DFT results

Task: estimate the PBEsol result for orthorhombic Ge2Si2TiZr in F222, No. 22.
Answer: DOS within ~0.2 eV of E_F 0.356 states/eV per atom

Q: What does PBE give for the (001) face of rocksalt lanthanum monoantimonide (d_slab = 6.5 Å) (remark: doubtful)?
A: The DOS within ~0.2 eV of E_F is 0.071 states/eV per atom.

Q: What does PBE give for the (11-20) face of trigonal CHfNZr in P3m1, No. 156 (d_slab = 4.8 Å)?
A: The DOS within ~0.2 eV of E_F is 0.594 states/eV per atom.

Task: estimate the LDA result for the (010) face of orthorhombic CoSiV in Pnma, No. 62 (d_slab = 7.1 Å).
Answer: DOS within ~0.2 eV of E_F 1.360 states/eV per atom

Task: estimate the PBE result for the (11-20) face of trigonal AuBiCuSn in P3m1, No. 156 (d_slab = 4.4 Å) (remark: doubtful).
Answer: DOS within ~0.2 eV of E_F 0.463 states/eV per atom

Q: What does LDA give for a film with its surfaces parallel to the (110) planes of CoFe (around 12 angstroms thick, outermost iron swapped out for titanium)?
A: The DOS within ~0.2 eV of E_F is 1.063 states/eV per atom, the spin polarisation near the Fermi level is -33.64 % and the largest on-site spin moment is 2.531 μB.

Q: What does r²SCAN give for the (010) face of orthorhombic HfPtSi2 in Pmn21, No. 31 (d_slab = 11.4 Å)?
A: The DOS within ~0.2 eV of E_F is 0.318 states/eV per atom.

Q: What does PBEsol give for cubic NbRu2Ti in Fm-3m, No. 225 (remark: doubtful)?
A: The DOS within ~0.2 eV of E_F is 0.844 states/eV per atom.